DFT results

Ga3Al3Sb2PAs3 (Cm); PET-OMAD-S (machine-learned potential); V/N 24.1 Å3/atom